LuCu5 (space group F-43m), (111) slab, 3 Cu termination above Cu and, on the other side, Lu termination above Cu by DFT (r2SCAN) → mean surface energy 1.64 J/m², mean tensile surface stress averaged over directions 1.8 N/m
LaFeN2 (space group P3_121), (0001) slab, half a plane of La termination above N by DFT (r2SCAN) → mean surface energy 1.57 J/m², filled surface states above valence top 0.38 eV, empty surface states below conduction bottom 0.55 eV, mean tensile surface stress averaged over directions 0.6 N/m
ordered BeSn0.5Ge0.5P2 (space group I-4), (001) slab, half a plane of P termination above BeSn and, on the other side, half a plane of P termination above BeGe by DFT (r2SCAN) → mean surface energy 1.14 J/m², empty surface states below conduction bottom 0.96 eV, mean tensile surface stress averaged over directions 1.1 N/m
Nb2Ru (space group P-3m1), (0001) surface, ending in Nb over Ru, Nb and Nb and, on the other side, ending in Ru over Nb and Nb by DFT (r2SCAN) → mean surface energy 2.64 J/m², mean tensile surface stress averaged over directions 1.2 N/m